Calculated properties

Formula  Symmetry  Theory  Remark  Result
tetragonal cadmium tetrahydroborate  No. 142  DFT-HSE06  -  computed band gap 5.55 eV
cubic La$_3$SnO  No. 221  r2SCAN+rVV10  -  energy of formation -1.72 eV/atom
LiIrGa2  P4/mmm  DFT-r2SCAN  -  net moment 0.00 μB/atom
inverse perovskite Tb$_3$InN  -  DFT-r2SCAN  -  energy of formation -1.18 eV/atom
hexagonal Ti$_2$NbC$_3$  No. 194  linear response in PBEsol  -  electron-phonon coupling λ 0.74
cubic TiCuHg$_2$  No. 216  DFT-r2SCAN  -  energy of formation 0.15 eV/atom
orthorhombic Sr$_2$InN  No. 63  r2SCAN+rVV10  -  spin polarisation of the current, negative for the minority spin 0.0 %; root-mean-square Fermi velocity 4.00 10⁵ m/s; lowest plasma frequency of any direction 0.81 eV; resistivity times mean free path 34.4 10⁻¹⁶ Ω m²; resistivity times mean free path, along the best axis 18.2 10⁻¹⁶ Ω m²; resistivity times mean free path, along the worst axis 206.5 10⁻¹⁶ Ω m²
trigonal Li$_2$HfI$_6$  No. 162  r2SCAN+rVV10  -  computed least direct gap 2.22 eV
tetragonal SrCuSbF  No. 129  DFT-PBEsol  -  density 6.04 g/cm³; states at Fermi level 0.21 per eV per atom
LiMgIn2  P4/mmm  DFT-r2SCAN  -  volume 21.4 Å³/atom
trigonal Li$_3$H$_2$F  No. 164  DFT-r2SCAN  without LO-TO splitting  top optical phonon 1144 cm-1
trigonal Cs$_4$PbSbF$_3$  No. 156  rev-vdW-DF2  -  density 5.25 g/cm³; energy above competing phases 27 meV/atom
tetragonal barium trisulfide  No. 113  the Wannier-Mott model (on r2SCAN's masses and permittivity)  -  radius of the exciton by the Wannier-Mott model 7.5 Å; binding energy of the exciton by the Wannier-Mott model 0.171 eV
rhombohedral (H$_3$O)PbI$_3$  No. 161  DFT-HSE06  -  computed band gap 2.72 eV
Tl2PbZrS4  C2/c  r2SCAN, averaged at 300 K  -  mean hole mass 0.41 mₑ
Cs2SnSe3  C2/m  DFT-HSE06  -  computed least direct gap 2.80 eV